Calculated properties

crystal	symmetry	case	functional	outward shift δz of outer Se atoms with respect to mid-slab [Å]
orthorhombic TiSe(100) surface	Pnma	Se-terminated, with 2 Ti beneath	DFT (r2SCAN)	-0.12